Computed values

HfTiO4 in P-3m1, #164; GGA-PBE; calculated density: 2.933 g/cm^3; avg. NN distance rNN: 1.866 angstrom; a: 6.121 angstrom; unit-cell parameter c: 10.13 angstrom; average Ti-site bond length (4 nearest neighbors): 1.835 angstrom; vs measured: HfTiO4 (Pbcn): density = 7.21 g/cm³
HfZr3O8 in Pmm2, +1% biaxial strain in the (010) plane; GGA-PBEsol; computed minimum direct energy gap: 4.061 eV
HfTi6C7 in R-3m; MACE-MPA-0 (machine-learned potential); average volume per atom: 10.5 A^3/atom
AgAlTe2 in I-42d; SCAN; computed E_gap: 1.36 eV; vs measured: band gap = 2.27 eV (chalcopyrite, 300 K)
TaNbO5 in P2/m, #10, (001)-plane biaxial strain: +2.25%; GLLB-SC (remark: doubtful); directional harmonic mean hole mass ⟨1/mh*⟩⁻¹: 6.149 m_0
MoSeS in P-3m1, #164, (0001)-plane biaxial strain: -0.8%; LDA; electron effective mass: 0.62 m_0
BeTeO4 in I-4, #82, applied [100]–[001] shear of +5.4%; GGA-PBEsol; energy relative to the unstrained structure: 2.335 meV per atom; τ: 0.952 GPa
Cu2SnGeO4 in P-3m1, #164; GGA-PBEsol (remark: doubtful: it includes the strain energy of another functional's geometry); formation energy per atom: -0.83 eV atom⁻¹
W2SSe3 in P-6m2, -3% uniaxial strain along [11-20], other dimensions held; LDA; computed minimum direct energy gap: 1.361 eV
TiAl in P-6m2, #187; optB86b-vdW; average volume per atom: 16.4 A^3/atom
half-Heusler TaFeSb in F-43m, #216; GGA-PBEsol; single-crystal elastic constant C44: 80.90 GPa; Poisson's ratio (Voigt–Reuss–Hill average): 0.287; polycrystalline longitudinal elastic wave velocity vl: 5.243 km/s; S-wave velocity of the polycrystalline material: 2.865 km/s; Debye characteristic temperature from elastic data: 369.8 K
In3Na5O4 in Pmm2, #25, under uniaxial strain of -0.5% in the [010] direction; r²SCAN (remark: doubtful); density of states within about 0.4 eV of the Fermi energy: 0.114 states/eV per atom